RPBE predicts that B segregated to the Σ3 (111)[1-10] symmetric tilt GB in body-centred cubic Mo (solute concentration per unit boundary area: 1.45 nm⁻²) (remark: the same calculation in r2SCAN missed its lab check) has a segregation energy from its most stable site in bulk Mo (negative if bound) (most stable site) of -2.51 eV.